BaY2MnS5 in I4/mcm, at 300 K | r2SCAN meta-GGA | frequency below which phonons contribute 50% of κL in 100 nm grains 49 1/cm | frequency below which phonons contribute 90% of κL in 100 nm grains 176 1/cm
NiScGe in Pnma, No. 62 | r2SCAN meta-GGA | Sc a-axis RMS displacement at 298 K 0.073 angstrom | rms displacement of Sc along the b axis at 298 K 0.080 angstrom | 298 K rms displacement ⟨u_c²⟩^(1/2) of scandium atoms 0.078 angstrom | Ni a-axis RMS displacement at 298 K 0.097 angstrom | rms displacement of Ni along the b axis at 298 K 0.075 angstrom | 298 K rms displacement ⟨u_c²⟩^(1/2) of nickel atoms 0.075 angstrom
PbRb2O3 in Cmc21, No. 36 | r2SCAN meta-GGA | elastic constant C11 70.1 GPa | elastic constant C12 33.0 GPa | elastic constant C13 13.5 GPa | elastic constant C22 61.8 GPa | elastic constant C23 31.5 GPa | elastic constant C33 109 GPa
RuYCaSrO6 in Pc, No. 7 | r2SCAN meta-GGA | Sr a-axis RMS displacement at 298 K 0.083 angstrom | rms displacement of Sr along the b axis at 298 K 0.083 angstrom | 298 K rms displacement ⟨u_c²⟩^(1/2) of strontium atoms 0.084 angstrom | Ca a-axis RMS displacement at 298 K 0.090 angstrom | rms displacement of Ca along the b axis at 298 K 0.085 angstrom | 298 K rms displacement ⟨u_c²⟩^(1/2) of calcium atoms 0.095 angstrom